Sc4Ag2ZnAl [R-3m] | HSE (remark: doubtful: differences from other cells or methods may come from unequal k-meshes, smearings or other settings) | shear modulus (Hill average): 36.16 GPa | Young's modulus (Hill average): 94.56 GPa | elastic constant C11: 149.8 GPa | elastic constant C12: 57.21 GPa | elastic constant C13: 39.01 GPa | elastic constant C33: 167.1 GPa
CoNi3S4 [P-43m] | r²SCAN | calculated band gap: 0.0 eV
ordered Ge0.75Sn0.25S0.5Se0.5 [Pmm2] | r²SCAN | energy of formation: -0.2 eV/atom
AuAlTeSe [P4mm], external pressure of 4 GPa | rVV10 | density of states within about 0.2 eV of the Fermi level: 0.239 states/eV per atom